Calculated properties

rhombohedral RaGeO3 (R-3m) by HSE => calculated band gap 3.21 eV
trigonal Sr2TeCl2 (P-3m1) by HSE => calculated band gap 3.87 eV
monoclinic Ta2Te3 (tantalum telluride) (C2/m) by vdW-DF3-opt2 => calculated band gap 0.00 eV
monoclinic Li4Sr3Ge2N6 (C2/m) by HSE => calculated band gap 3.39 eV
olivine-type Mg2SiS4 (Pnma) by HSE => calculated band gap 4.02 eV
monoclinic Cu2ZnGeTeS3 (Cm) by HSE => calculated band gap 1.17 eV
tetragonal TaBO4 (I4_1/amd) by HSE => calculated band gap 5.21 eV
tetragonal KCaBi intermetallic (P4/nmm) by G0W0 with spin-orbit coupling => calculated band gap 1.52 eV